With HSE06, we obtain for a pair made of As on a lattice site and Be on a lattice site (AsC–BeC) in C (carbon) (space group #227) (charge 0, spin 1/2, about C3v symmetry, nucleus: C with 4 C at 1.52 to 1.55 Å, 2.71 Å from the atom with the most spin, mean of 3 alike) an isotropic HFCC for ¹³C of 8.16 MHz, an axial component b of the carbon-13 hyperfine tensor (A∥ = a + 2b) of 2.05 MHz, a net unpaired spin inside the atomic Voronoi polyhedron of 0.014 electrons, an integrated s spin density inside the atomic PAW sphere of 0.001 electrons and a p-orbital spin population in the atom's PAW sphere of 0.009 electrons.